acid hydrolysis of the Si-N bond in the silicon oxynitride cluster model Si(OSiH3)2(NH2)-NHSiH3 by aqueous H3O⁺, extra explicit waters: 3, etchant: 1 M, mechanism: associative | r²SCAN-D4/SMD//B3LYP-D4 (remark: this method missed its lab check) | relative Gibbs energy of TS4 (Si-N bond breaking, 25 °C, separated reactants set to zero) -13.1 kJ mol⁻¹ | ΔG of the product complex vs. separated reactants (25 °C) -53.0 kJ mol⁻¹
hydroxylated monoclinic ZrO2(-111), with 4.5 bridging OH per nm², reaction O-H* + Hf(MeCp)2Me2 → O-Hf(MeCp)Me2* + MeCpH (Hf(MeCp)2Me2 = dimethylbis(methylcyclopentadienyl)hafnium), 1.33 nm² cell | rev-vdW-DF2//r²SCAN+rVV10 (remark: r2SCAN+rVV10 missed its lab check on barriers; a lower path may exist) | barrier height measured from the adsorbed state 1.20 eV | E_TS − E(separated reactants) 0.28 eV
gas-phase ligand exchange Rh(C2H4)2Cp + Al(CH3)3 → Rh(C2H4)2(CH3) + Al(CH3)2Cp | ωB97M-V//ωB97X-D3(BJ) (remark: not checked against measurements) | relative enthalpy ΔH of the singlet TS in step 1 of 2 at 298 K (separated reactants as zero) 77.2 kJ mol⁻¹
inward diffusion of H at the Ni-terminated δ-Ni2Si(100) surface, axes b < a < c, 1.9 H atoms/nm², from its most stable site on the surface to that up to 2.15 Å deep, no tunneling | RPBE + harmonic transition-state theory on rescaled rev-vdW-DF2 geometries and vibrations (remark: not checked against measurements) | log₁₀ k (T = 200 °C, k in s⁻¹) 2.2 | log₁₀ k (T = 300 °C, k in s⁻¹) 4.1 | log₁₀ k (T = 400 °C, k in s⁻¹) 5.4